Computed values

At the HISS level, Cr3Si-type Mo₃Sn ((001) in-plane biaxial strain of -1%) shows a computed VBM–CBM gap of 0.00 eV.
As measured, unstrained MgB2 (P6/mmm) has a band gap of 0 eV (a metal, no gap). At the PBEsol level, hexagonal magnesium diboride ([11̄00], [112̄0] shear strain component = +4.5%) shows a computed VBM–CBM gap of 0.00 eV.
At the HSE06+D3(BJ) level, Hf2SnS4TeSe (Cm) (+3.38% shear strain between [100] and [010]) (remark: doubtful) shows a computed VBM–CBM gap of 0.47 eV.
According to GW (G0W0@r²SCAN), NaCd₂AlSe₄ (I4̄, tetragonal) (P = 2 GPa) has a computed VBM–CBM gap of 2.89 eV.
According to HSE06, AlBN₂ (Cm, monoclinic) (+1% (100) biaxial strain, out-of-plane dimension fixed) has a computed VBM–CBM gap of 4.15 eV.
Experimentally, BaTiO3 (tetragonal, P4mm) has a band gap of 3.3 eV. According to r²SCAN, barium titanate (P2₁/m, monoclinic) has a computed VBM–CBM gap of 4.40 eV.
When unstrained CdS (P63mc) is measured, the band gap is 2.4 eV (295 K). According to DD-r²SCANH, wurtzite cadmium sulfide (uniaxial strain ε = +3% along [0001]) has a computed VBM–CBM gap of 2.43 eV.
According to rev-vdW-DF2, La₃Ni₂ (Fmmm, orthorhombic) has a computed VBM–CBM gap of 0.00 eV.
According to evGW@r²SCAN, Sb₄Se₄BrCl₃ (P3m1, trigonal) (-3.6% uniaxial deformation along [11̄00], cell otherwise fixed) has a computed VBM–CBM gap of 1.54 eV.
Measurements on unstrained SrO (Fm-3m) find a band gap of 5.8 eV. At the mTASK level, rock-salt strontium oxide ((110) in-plane biaxial strain of -2.4%) shows a computed VBM–CBM gap of 5.29 eV.
According to HSE06, Sr₄InGa₅Si₂ (Imm2, orthorhombic) (in the unit cell of Ba₄InGa₅Si₂) has a computed VBM–CBM gap of 0.00 eV.
According to N12, CaAl₂SiSn (P3m1, trigonal) (in the unit cell of SrAl₂SiSn) has a computed VBM–CBM gap of 0.00 eV.
According to r²SCAN0, Pb₂CdSn₃Se₆ (C2/m, monoclinic) has a computed VBM–CBM gap of 1.48 eV.
At the HSE06 level, Ga₃Al₂P₂Sb₃ (R3m, rhombohedral) (in the unit cell of Ga₃Al₂As₂Sb₃) shows a computed VBM–CBM gap of 0.66 eV.
At the r²SCAN level, ScGaAl₂N₄ (P3m1, trigonal) (P = 6 GPa) shows a computed VBM–CBM gap of 3.26 eV.
At the r²SCAN+D4 level, Ga₂Al₃P₄As (Imm2, orthorhombic) ((010) in-plane biaxial strain of +2.4%) shows a computed VBM–CBM gap of 1.65 eV.
At the LAK level, Ni₃SnN (Pm3̄m, cubic) ((111) in-plane biaxial strain of +1.5%) shows a computed VBM–CBM gap of 0.00 eV.
According to vdW-DF-cx, SrSeO4 (I41/a) (-2.25% biaxial strain in the (001) plane) has a computed VBM–CBM gap of 2.92 eV.
According to HSE06, Cu2CdGeS2Te2 (C2) has a computed VBM–CBM gap of 1.13 eV.
According to HSE06, Ag₂GaAlO₄ (Pnnm, orthorhombic) has a computed VBM–CBM gap of 2.51 eV.
According to HSE06, Al3GaC2O2 (Fmm2) (+0.8% uniaxial strain along [010]) has a computed VBM–CBM gap of 1.97 eV.
At the LDA level, CsIrS₂ (P6₃/mmc, hexagonal) shows a computed VBM–CBM gap of 1.09 eV.
At the PBEsol level, MgCdZnO₃ (P3̄m1, trigonal) shows a computed VBM–CBM gap of 1.08 eV.
At the LDA level, Hg₄SSeTe₂ (R3m, rhombohedral) shows a computed VBM–CBM gap of 0.00 eV.